DFT results

* amorphous In-Ga-Zn-O (In:Ga:Zn = 3:1:2), In atom (bonded to 6 O at 2.08 to 2.36 Å), melt-quench model no. 6, without defects: r2SCAN with semicore states (remark: such values missed their lab check, which had only other elements; a learned potential made the glass) QCC C_Q for In-115 233 MHz
* the reaction ZnF2* → ZnF* + F* on W(110): optB88-vdW//rev-vdW-DF2 (remark: the same calculation in rev-vdW-DF2 missed its lab check; an adsorbate has partly split; no saddle, as the path falls straight to the products) barrier along the proposed path, relative to the adsorbed reactant 0.03 eV
* clean (111) surface of copper, reaction Ru(dmbd)(CO)3 → Ru(dmbd)(CO)2* + CO* (Ru(dmbd)(CO)3 = tricarbonyl(2,3-dimethylbutadiene)ruthenium) at a full inhibitor layer of 3-hexyne (bound by hexyne → C6H9* + ½ H2; 2.7 per nm²), in-plane cell area 1.48 nm²: optB88-vdW//r2SCAN+rVV10 (remark: not checked against measurements) TS energy relative to separated reactants 0.99 eV, ETS − EIS, with the adsorbed state as initial state (IS) 1.76 eV, reaction energy from the separated reactants to the adsorbed products 0.14 eV
* gaseous Ta(OH)2⁻, anion of: dihydroxotantalum: ωB97M-V//ωB97X-D3(BJ) ground-state multiplicity 3
* the gas-phase protolysis RuCp2 + HCOOH → Ru(HCOO)Cp + CpH: transition-state theory with Eckart tunneling on r2SCAN-D4//ωB97X-D3(BJ) (remark: the same calculation in ωB97M-V missed its lab check on rates) log10(k∞/cm³ molecule⁻¹ s⁻¹) at 100 °C -37.0, log10(k∞/cm³ molecule⁻¹ s⁻¹) at 200 °C -32.0, log10(k∞/cm³ molecule⁻¹ s⁻¹) at 300 °C -28.7, log10(k∞/cm³ molecule⁻¹ s⁻¹) at 400 °C -26.4
* a-Al2O3 with an OH site density of 7.2 sites/nm², bis(ethylbenzene)molybdenum adsorbed on a full inhibitor layer of acetic acid (bound by AcOH + OH* → C2H3O2* + H2O; 5.4 per nm²), less one molecule per cell,, in-plane cell area 1.11 nm², pressure of the gas 10 Pa: transition-state theory on r2SCAN+rVV10 (remark: not checked against measurements; one patch of a glass that a learned potential made; the reference layer relaxed to a lower form; the slab has a lower form; with estimated vibrations) log10(θ) at adsorption-desorption equilibrium for the intact molecule, 250 °C, reactions ignored -9.1
* InGaZnO4 (amorphous, low density, 4.75 g/cm³), In atom (with a share of the trapped electrons; neighbours O at 2.16, 2.16, 2.32 and 2.52 Å; nearest metal Ga at 2.70 Å; 1.8 Å from the defect) at an O vacancy (charge 0; the missing O was bonded to 2 In and 1 Ga; nearest metals Ga at 1.6 Å, In at 1.8 Å, In at 2.4 Å, Ga at 3.4 Å and In at 3.6 Å): r2SCAN ΔSCF (remark: not checked against measurements; a learned potential made the glass) In 3d binding energy relative to the average for indium in the defect-free film 0.14 eV
* an adlayer of Cp on Al-terminated θ-CuAl2(001), 1.83 nm² cell: rev-vdW-DF2 (remark: lies above a mixture of thinner and denser layers in rev-vdW-DF2) work function of the adsorbate-covered surface at 3.3 per nm² 4.12 eV, mean Bader partial charge summed over each adsorbate, at 3.3 adsorbates per square nanometer -1.12 e
* monoclinic HfO2, lithium interstitial, spin-polarized, total moment 1 μB at charge state 0 and 0 μB at charge state -1: r2SCAN (remark: one charge is never the lowest (negative U); one charge would lose its carrier to a band) ΔQ (0/-1) 2.30 amu^½ Å, maximum displacement of any atom between the q = 0 and q = -1 geometries 0.13 Å
* ordered Hf0.5Zr0.5O2 (No. 2), lithium interstitial, ordered alloy, elemental reference states for all atomic chemical potentials: HSE06 (remark: a lower state may be missing; not checked against measurements) formation energy ΔEf with the Fermi level at the center of the bandgap -1.13 eV, defect charge state q (EF at midgap) 1 e, formation energy at the VBM for charge state +1 -3.85 eV, formation energy at the VBM for charge state 0 1.32 eV
* gas-phase dissociation ZrCl3(OEt) → ZrCl2(OEt) + Cl: B2GP-PLYP-D3(BJ)//ωB97X-D3(BJ) (remark: not checked against measurements) dissociation energy at 0 K 5.05 eV
* polar orthorhombic (Pca21) Hf0.5Zr0.5O2 with La on 6.25% of the cation sites and Ta on 6.25% of the cation sites, (001) film at -2% biaxial strain, one quasi-random Hf14Zr14La2Ta2O64 cell, single domain, axis 1 the long one and 3 along the polarization as counted from fluorite: r2SCAN+rVV10 electronic (clamped-ion) part of the piezoelectric coefficient e33 0.68 C m⁻², piezoelectric tensor component e33, internal-displacement contribution -1.76 C m⁻², clamped-ion elastic stiffness C33 450 GPa
* pristine TiN(100), reaction Hacac → C5H7O2* + H* (by C-H scission, with the H going to the surface's N; Hacac = acetylacetone (enol)), in-plane cell area 1.16 nm²: optB88-vdW//r2SCAN+rVV10 (remark: not checked against measurements) reaction energy from the separated reactants to the adsorbed products -1.06 eV
* amorphous In-Ga mixed oxide with a molar In-to-Ga ratio of 1:1, O atom (bonded to 1 In and 2 Ga at 1.81 to 2.16 Å) (the lower in coupling of 2 such), melt-quench model no. 4, without defects: LAK on r2SCAN geometries (remark: such values missed their lab check; a learned potential made the glass) nuclear quadrupole coupling constant C_Q of ¹⁷O 3.68 MHz
* amorphous Si3N4 with 4.3 NH2 and 4.3 NH per nm², reaction [C2H3O2]* + Hf(NMe2)4 → NMe2* + [C2H3O2]Hf(NMe2)3 (Hf(NMe2)4 = tetrakis(dimethylamido)hafnium) at a full inhibitor layer of acetic acid (bound by AcOH + NH2* → C2H3O2* + NH3; 4.3 per nm²), less one molecule per cell,, 1.16 nm² cell, gas at 10 Pa: transition-state theory on HSE06-D3(BJ)//r2SCAN+rVV10 (remark: not checked against measurements; from a constrained structure, not a true saddle; its edge-sharing tetrahedra may be unusually reactive; one patch of a glass that a learned potential made; the separated products may be too high; the slab has a lower form; with estimated vibrations) log10 of the net rate per site in s⁻¹ at 150 °C, for this reaction in the absence of competing ones -11.1, log10 of the net rate per site in s⁻¹ at 250 °C, for this reaction in the absence of competing ones -9.9, log10 of the net rate per site in s⁻¹ at 350 °C, for this reaction in the absence of competing ones -9.1
* scission of HCN* into CH* and N* on the (011) face of PtSi terminated by Si (axes b < a < c): r2SCAN+rVV10//rev-vdW-DF2 (remark: not checked against measurements; the surface itself rearranges) energy of reaction with all species adsorbed separately 1.45 eV